Computed values

Formula	Space group	System	Functional	Work function [eV]
LaZn4	Cmcm	(100) surface, 12.5 Å film	r2SCAN+SOC	3.75